{"compound": "Hf2InC", "space_group": "R-3m", "method": "WC", "density of states within about 0.4 eV of the Fermi level [states/eV per atom]": 0.279}
{"compound": "Ni8 V1 W1", "space_group": "Pmmm, #47", "system": "1 + 1 superlattice", "method": "r²SCAN", "volume [Å³/atom]": 11}
{"compound": "Co1 Ir1 W2", "space_group": "Pmma, #51", "system": "1 + 1 superlattice", "method": "GGA-PBEsol", "density of states within about 0.4 eV of the Fermi level [states/eV per atom]": 0.809}
{"compound": "S1 Se1 Ti2", "space_group": "P-3m1, #164", "system": "4 + 4 superlattice", "method": "N12", "volume [Å³/atom]": 15}
{"compound": "FeCoC", "space_group": "P21212", "system": "2 + 2 superlattice", "method": "HSEsol", "remark": "doubtful: the cell isn't fully relaxed", "magnetic moment [μB/atom]": 0.9}
{"compound": "SrCaRh2O2", "space_group": "P-4m2", "system": "1 + 1 superlattice", "method": "optB88-vdW", "remark": "doubtful: it includes the strain energy of another functional's geometry", "formation energy [eV/atom]": -1.5}
{"compound": "Au3GaTe2Se2", "space_group": "Fmm2", "system": "1 + 1 superlattice", "method": "OFR2", "calculated band gap [eV]": 0.0}
{"compound": "Al1 Pd2 Sr1", "space_group": "Pmmn, #59", "method": "GGA-PBEsol", "calculated band gap [eV]": 0.0}
{"compound": "Cd1 Hg1 Nd2", "space_group": "P4/mmm, #123", "system": "1 + 1 superlattice", "method": "HISS", "remark": "doubtful: the cells may be in different spin or electronic states, so their differences needn't come from the stated change", "magnetic moment [μB/atom]": 1.9}
{"compound": "KFeO3", "space_group": "Pm-3m", "method": "BLYP", "magnetic moment [μB/atom]": 0.8}
{"compound": "Fe4 Ge1 Sc4 Si3", "space_group": "Pm, #6", "method": "HSEsol", "remark": "doubtful: a missing or small moment may come from starting with too little spin, or none", "density of states within about 0.4 eV of the Fermi level [states/eV per atom]": 0.615}
{"compound": "BaSrNi2S6", "space_group": "P-6m2", "system": "1 + 1 superlattice", "method": "PBEsol+DMFT", "largest lasting moment of a d shell in the paramagnet [μB]": 0.041, "largest instantaneous moment of a d shell [μB]": 1.101}
{"compound": "Bi2 P1 Sb1 Sn2 Zn2", "space_group": "P1, #1", "method": "SCAN+rVV10", "density of states within about 0.4 eV of the Fermi level [states/eV per atom]": 0.090}
{"compound": "ScCu2Al3", "space_group": "P6/mmm", "method": "PET-OMAD-S (machine-learned potential)", "bulk modulus [GPa]": 103}
{"compound": "Co1 Fe2 Pt1", "space_group": "P-6m2, #187", "method": "GGA-PBEsol", "magnetic moment [μB/atom]": 1.8}
{"compound": "B1 Cr1 Mo1", "space_group": "P4/mbm, #127", "system": "1 + 1 superlattice", "method": "GGA-PBEsol", "formation energy [eV/atom]": -0.4}